Calculated properties

crystal; space group; system; theory; remark; lowest zone-center optical phonon frequency (negative if imaginary) [cm⁻¹]
rhombohedral LaSbAl2O6; R3, #146; -; PET-OMat-S (machine-learned potential); -; -55.12
YbMg2SbBi; P3m1; -; PBE; -; 63.30
tetragonal LaInBi; I41md, #109; -; SevenNet-0 (machine-learned potential); doubtful: it relaxed to a cell whose proportions differ from the given one's by over 8%; -25.68
orthorhombic Li2BiNbO6; Amm2, #38; -; PBE; -; -99.71
monoclinic ScGa3O6; Cm, #8; -; GFN1-xTB (tight binding); -; -148.1
WS2; -; sheet; PBEsol; -; 295.0
cubic ordered In0.75Ga0.25P; P-43m, #215; -3% [110] uniaxial strain, lateral dimensions fixed; MACE-MPA-0+D3(BJ) (machine-learned potential); -; 59.59
CuAu-ordered GaSb0.5As0.5; P-4m2, #115; -; PW91; -; 62.90
Sn3Se2Te; I4/mmm; on the lattice of Pb3Se2Te; PBEsol; -; -63.63
Co4GeTi; P-6m2; -; MACE-MPA-0 (machine-learned potential); -; -129.4
delta′-LiAl3; Pm-3m; -; rev-vdW-DF2; -; 204.1
tetragonal TiRuO4; P-421m, #113; uniaxially strained by -0.5% along [001]; PBE; -; 102.7